DFT results

Rh2Ni2Mg3In in Fmmm
functional: WC
N(E) within ~0.4 eV of EF: 0.319 states/eV per atom

chalcostibite CuSbS₂
functional: TASK
computed bandgap energy: 1.29 eV
lab value: band gap = 1.5 eV (direct, p-type)